According to r²SCAN, the (1 0 1) facet of C16 Zr<sub>2</sub>Rh (thickness t = 4.2 Å) has an average nearest-neighbour interatomic distance of 2.561 Å, a slab thickness between the outermost nuclei of 2.565 Å and a smallest interatomic separation of 2.495 Å.

According to PBE, the (0 0 1) facet of reidite (ZrSiO<sub>4</sub>) (space group I4<sub>1</sub>/a) (thickness t = 8.0 Å) has an average nearest-neighbour interatomic distance of 1.745 Å, a slab thickness between the outermost nuclei of 7.021 Å and a smallest interatomic separation of 1.668 Å.

At the LDA level, the (010) surface of Ta2NbN3 (space group Ima2) (4.5 Å film) shows an average nearest-neighbour interatomic distance of 1.991 Å, a slab thickness between the outermost nuclei of 3.348 Å and a smallest interatomic separation of 1.972 Å.

At the r²SCAN level, the (10-10) facet of PbCdSSe (space group P6<sub>3</sub>mc) (thickness t = 3.6 Å) shows an average nearest-neighbour interatomic distance of 2.610 Å, a slab thickness between the outermost nuclei of 1.322 Å and a smallest interatomic separation of 2.507 Å.

At the PBE level, the (0 1 0) facet of FeB-type ZrGe (thickness t = 7.9 Å) shows an average nearest-neighbour interatomic distance of 2.655 Å, a slab thickness between the outermost nuclei of 6.121 Å and a smallest interatomic separation of 2.582 Å.

According to PBE, the (11-20) surface of CsKBr2 (space group R-3m) (7.5 Å film) has an average nearest-neighbour interatomic distance of 3.376 Å, a slab thickness between the outermost nuclei of 5.182 Å and a smallest interatomic separation of 3.290 Å.

According to PBEsol, the (0001) facet of Sr<sub>3</sub>AlN<sub>3</sub> (space group P6<sub>3</sub>/m) (thickness t = 13.3 Å) has an average nearest-neighbour interatomic distance of 2.148 Å, a slab thickness between the outermost nuclei of 10.83 Å and a smallest interatomic separation of 1.850 Å.

According to PBEsol, the (1 1 0) facet of fluorite-type CoSi<sub>2</sub> (space group Fm-3m) (thickness t = 5.6 Å) has an average nearest-neighbour interatomic distance of 2.278 Å, a slab thickness between the outermost nuclei of 3.775 Å and a smallest interatomic separation of 2.263 Å.

According to r²SCAN, the (1 0 0) facet of ZrSiS (space group P4/nmm) (thickness t = 5.3 Å) has an average nearest-neighbour interatomic distance of 2.551 Å, a slab thickness between the outermost nuclei of 3.602 Å and a smallest interatomic separation of 2.473 Å.

According to PBEsol, the (1 1 0) facet of Ti<sub>2</sub>HfCN<sub>2</sub> (space group I4/mmm) (thickness t = 4.4 Å) has an average nearest-neighbour interatomic distance of 2.080 Å, a slab thickness between the outermost nuclei of 2.273 Å and a smallest interatomic separation of 2.025 Å.

According to PBEsol, the (1 1 0) facet of CsCl-type HfCo (thickness t = 13.2 Å) (remark: not the ground state) has an average nearest-neighbour interatomic distance of 2.620 Å, a slab thickness between the outermost nuclei of 11.09 Å and a smallest interatomic separation of 2.500 Å.

According to PBE, a (001) film of Rh (about 12 Å thick, with Co for the outermost Rh) has an average nearest-neighbour interatomic distance of 2.578 Å, an out-of-plane distance between the outermost atoms of 9.124 Å and a separation between a replacement atom and the closest atom in the rest of the thin film of 2.524 Å.

At the PBEsol level, the (11-20) facet of CdHgTe<sub>2</sub> (space group P3m1) (thickness t = 4.6 Å) shows an average nearest-neighbour interatomic distance of 2.728 Å, a slab thickness between the outermost nuclei of 2.789 Å and a smallest interatomic separation of 2.722 Å.

At the PBE+D3(BJ) level, a sheet of tetragonal AgI (space group P4/nmm) (number of layers: 3) shows an average nearest-neighbour interatomic distance of 2.896 Å, an out-of-plane distance between the outermost atoms of 16.56 Å and an average interlayer spacing of 6.357 Å.

According to PBEsol, the (110) surface of B2 NiMn (space group Pm-3m) (10.1 Å film) has an average nearest-neighbour interatomic distance of 2.441 Å, a slab thickness between the outermost nuclei of 8.220 Å and a smallest interatomic separation of 2.372 Å.

At the PBEsol level, a (001) film of InTaO<sub>4</sub> (roughly 8 Å in thickness, outermost O sites occupied by Te) shows an average nearest-neighbour interatomic distance of 2.136 Å, an out-of-plane distance between the outermost atoms of 9.033 Å and a separation between a replacement atom and the closest atom in the rest of the thin film of 2.698 Å.

At the PBEsol level, the (10-10) facet of CsC<sub>8</sub> (space group P6/mmm) (thickness t = 4.3 Å) shows an average nearest-neighbour interatomic distance of 1.487 Å, a slab thickness between the outermost nuclei of 3.583 Å and a smallest interatomic separation of 1.242 Å.

According to PBE, the (0 1 0) facet of β-Ag<sub>2</sub>Te (space group P2<sub>1</sub>/c) (thickness t = 4.5 Å) has an average nearest-neighbour interatomic distance of 2.733 Å, a slab thickness between the outermost nuclei of 3.430 Å and a smallest interatomic separation of 2.688 Å.

At the PBEsol level, the (1 1 0) facet of HfFeSe (space group F-43m) (thickness t = 10.1 Å) (remark: doubtful) shows an average nearest-neighbour interatomic distance of 2.413 Å, a slab thickness between the outermost nuclei of 8.167 Å and a smallest interatomic separation of 2.353 Å.

At the PBE level, the (10-11) facet of Al<sub>2</sub>S<sub>3</sub> (space group R-3c) (thickness t = 7.5 Å) shows an average nearest-neighbour interatomic distance of 2.352 Å, a slab thickness between the outermost nuclei of 5.505 Å and a smallest interatomic separation of 2.321 Å.

At the PBE level, a sheet of SnGeNBr shows an average nearest-neighbour interatomic distance of 2.229 Å, an out-of-plane distance between the outermost atoms of 8.136 Å, an a-axis lattice constant of 3.655 Å, a lattice parameter b of 4.646 Å and a mean nearest-neighbour distance of Sn of 2.259 Å.

According to r²SCAN, the (11-20) surface of Pb2STe (space group R-3m) (4.4 Å film) has an average nearest-neighbour interatomic distance of 2.795 Å, a slab thickness between the outermost nuclei of 2.225 Å and a smallest interatomic separation of 2.711 Å.

According to PBE, the (11-20) surface of Zr2Co2PSb (space group R3m) (6.3 Å film) has an average nearest-neighbour interatomic distance of 2.427 Å, a slab thickness between the outermost nuclei of 4.657 Å and a smallest interatomic separation of 2.332 Å.

At the PBE level, the (1 0 0) facet of WTiO<sub>4</sub> (space group I-4m2) (thickness t = 3.9 Å) shows an average nearest-neighbour interatomic distance of 1.863 Å, a slab thickness between the outermost nuclei of 2.873 Å and a smallest interatomic separation of 1.777 Å.